Hf1 S6 Sn2 (P-3m1, no. 164) | r²SCAN+rVV10 | net moment: 0.00 μB/atom
Cu1 Nb2 P1 S2 (P6₃mc, no. 186) | DFT (r2SCAN) | net moment: 0.00 μB/atom
As2 O13 Pb8 (C2/m, no. 12) | DFT (r2SCAN) | net moment: 0.00 μB/atom
Lu3 Zr1 (I4/mmm, no. 139) | DFT (PBE) | net moment: 0.00 μB/atom
Fe1 Os2 Si1 (Fm-3m, no. 225) | DFT (r2SCAN) | net moment: 1.01 μB/atom
Al8 He1 (Fm-3m, no. 225) | DFT (r2SCAN) | net moment: 0.00 μB/atom
C1 La3 N3 Th1 (Pm-3m, no. 221) | DFT (r2SCAN) | net moment: 0.00 μB/atom
Ca2 Fe12 P7 (P-6, no. 174) | DFT (r2SCAN) (remark: the magnetic order is undecided) | net moment: 0.17 μB/atom
Cd1 F4 K2 (Pbam, no. 55) | DFT (r2SCAN) | net moment: 0.00 μB/atom
S2 Sn1 (Fd-3m, no. 227) | r²SCAN+rVV10 | net moment: 0.00 μB/atom
La1 Pt4 Rb1 (R-3m, no. 166) | DFT (r2SCAN) | net moment: 0.00 μB/atom
Pu1 Rh1 (Cmcm, no. 63) | DFT (r2SCAN) | net moment: 0.00 μB/atom
hexagonal K₂GeF₆ (P6₃mc, no. 186) | DFT (r2SCAN) | net moment: 0.00 μB/atom
Sc1 Se2 Tl1 (P6₃/mmc, no. 194) | HSE06+D3 | net moment: 0.00 μB/atom
Hg1 Po1 (Fm-3m, no. 225) | DFT (PBEsol) | net moment: 0.00 μB/atom
TaSi2 (Cmcm) | DFT (r2SCAN) | net moment: 0.00 μB/atom